crystal	symmetry	system	functional	remark	result	experiment
Al$_3$C$_3$Sc	P6$_3$/mmc, No. 194	-	r2SCAN+rVV10	-	formation energy -0.5 eV per atom	-
Na2AlH5	P4/mmm	+3.6% biaxial strain in the (110) plane	r2SCAN	-	computed band gap 2.3 eV	-
InNNi$_2$Sc	P4/mmm, No. 123	-	BEEF-vdW	-	volume 14 Å³ per atom	-
C$_{20}$H$_{20}$S$_2$	P$\bar{1}$, No. 2	at 2 gigapascals	PET-MAD-S 1.6+D3(BJ) (machine-learned potential)	without LO-TO splitting	highest zone-center phonon frequency 3220 cm⁻¹	-
AlNb$_3$TiW$_3$	R3, No. 146	-	HSE06	-	volume 16 Å³ per atom	-
Ge$_2$V	I4/mmm, No. 139	-	r2SCAN	-	volume 14 Å³ per atom	-
GaB2N2As	Fmm2	-	rev-vdW-DF2	-	mean electron effective mass 0.35 electron masses	-
B1 CaO	-	-1.2% (110) biaxial strain	HSE06	-	computed band gap 5.3 eV	unstrained CaO (NaCl type, Fm-3m): band gap = 7.0 eV (approximate value)
CdHgSeTe$_4$Zn$_3$	Pm, No. 6	ε = +3% along [010], all other strain components zero	Stillinger-Weber (force field)	-	energy relative to the unstrained cell 6.599 meV/atom; uniaxial stress, positive in tension 2.427 GPa	-
Ga$_3$InSe$_2$Te$_2$	Cm, No. 8	-1% [010] uniaxial strain	HSE06+D3	-	lattice constant a 17.29 Å; lattice constant b 3.939 Å; lattice constant c 6.913 Å; density 5.255 g/cm³; mean distance to the nearest neighbour 2.543 Å; shortest distance from Ga to its first shell of neighbours 2.479 Å	-
Ba$_2$FeO$_6$Pb	Fm$\bar{3}$m, No. 225	at 3 gigapascals	LAK	not the ground state	computed band gap 0.0 eV	-
rocksalt CHf	-	-	PBEsol	-	Poisson's ratio (Hill average) 0.195; longitudinal speed of sound in a polycrystal 6.306 km/s; transverse speed of sound in a polycrystal 3.880 km/s; elastic Debye temperature 553.0 K	Poisson's ratio = 0.17 (298 K, approximate value), Debye temperature = 549 K (calorimetric, per gram-atom basis, average or preferred value, low-temperature heat capacity)
BaC$_5$LaTi$_2$	P4/mmm, No. 123	-	WC	-	density of states within about 0.2 eV of the Fermi level 0.457 states/eV per atom	-
CdLa2MnO6	R-3	-	r2SCAN+rVV10	-	elastic constant C44 32.95 GPa; largest spin moment on one atom 2.635 μB; orbital moment of the most magnetic element -0.021 μB; Poisson's ratio (Hill average) 0.376; longitudinal speed of sound in a polycrystal 5.547 km/s; transverse speed of sound in a polycrystal 2.475 km/s	-
CdPbSe$_6$Sn$_4$	P2/m, No. 10	-	r2SCAN	-	volume 27 Å³ per atom	-
HgSe$_3$Zn$_2$	P1, No. 1	-	PET-OMat-S (machine-learned potential)	-	lowest optical phonon at the zone centre (negative if imaginary) 25.87 cm⁻¹	-
In4PAsBiSb	Pm	-	PBEsol	-	computed band gap 0.0 eV	-
Ba$_3$Ni$_2$O$_{12}$Sb$_2$Sr	P$\bar{4}$m2, No. 115	-	v2-sregTM	-	density of states within about 0.4 eV of the Fermi level 0.188 states/eV per atom	-
NiRhTi$_4$	P4/mmm, No. 123	-3% equibiaxial strain in (001), other strain components zero	r2SCAN	-	energy relative to the unstrained cell 37.10 meV/atom; mean in-plane stress, positive in tension -13.19 GPa	-
MnPtCo2	P4/mmm	-	r2SCAN	-	net magnetic moment 1.9 μB per atom	-
Al$_3$PdRh$_2$Zr$_3$	P$\bar{6}$2m, No. 189	-	r2SCAN-L	-	formation energy -0.8 eV per atom	-
CoHfNiSi$_3$	R3m, No. 160	+1.5% (0001) biaxial strain	PBEsol+DMFT	-	computed band gap 0.0 eV	-
Hf$_7$N$_4$Ta	P3m1, No. 156	-	AM05	-	density of states within about 0.4 eV of the Fermi level 0.593 states/eV per atom	-
MoNb$_2$Te$_{16}$V$_4$W	Amm2, No. 38	-	BEEF-vdW	doubtful: it includes the strain energy of another functional's geometry	formation energy -0.3 eV per atom	-